Simulation summary

Al₆Hf₅NbPd₄ in #38 by HSE06 (remark: doubtful: the cell and its end members may not have kept one structure) => energy of mixing from Hf3Pd2Al3 and Nb3Pd2Al3 in the P-62m structure 5.708 meV/atom